We ran BLYP on orthorhombic GdS$_3$Sc in Pnma, orthorhombic (remark: in its own antiferromagnetic order) and found that its magnetic moment is 0.00 μB/atom.
We ran RPBE on rock-salt CaO in Fm-3m and found that its longitudinal speed of sound is 7.63 km/s, its transverse speed of sound is 4.62 km/s and its Debye temperature is 621 K. As measured, it has a longitudinal speed of sound of 8.211 km/s (rock salt, 298 K, Hill average of single-crystal constants, pulse ultrasonics), a transverse speed of sound of 4.932 km/s (rock salt, 298 K, Hill average of single-crystal constants, ultrasonic pulse) and a Debye temperature of 674.9 K (rock salt, 298 K, from elastic constants, Hill average, pulse ultrasonics).